| Formula | Space group | Case | Functional | Calculated energy gap [eV] |
|---|---|---|---|---|
| C5P4 | R3c, No. 161 | at 1.5 GPa | rVV10 | 2.02 |
| Hg2Be2SeS3 | Pm, No. 6 | - | GGA-PBEsol | 1.00 |
| A15 Mo3Sn | Pm-3n | -3% biaxial strain in the (001) plane, other dimensions held | HISS | 0.00 |
| Zn3Ti | P63/mmc, No. 194 | - | PBEsol+DMFT | 0.00 |